Simulation summary

When the Ag_C defect in zinc-blende silicon carbide (in the q = +3 charge state) is calculated with DFT (PBEsol) (remark: from a small supercell, whose images affect the defect strongly), the isotropic on-site force constant of Ag is 12.4 eV/Å².

We ran HSE06 hybrid DFT on Ag on Mg's site in MgO [Fm-3m] (charge -1) and found that its isotropic on-site force constant of Ag is 8.9 eV/Å².